We ran DFT (r2SCAN) on H_i in a-InGaZnO4 (q = +1, hydroxyl site: O coordinated by Zn (1.98 Å), In (2.20 Å), In (2.46 Å), next O 2.1 Å away from H) (remark: a learned potential made the glass; this method's wavenumbers just missed their lab check) and found that its harmonic O-H stretch wavenumber is 3468 cm-1, its O-H bond length is 0.980 Å and its Bader charge of H is 0.60 e.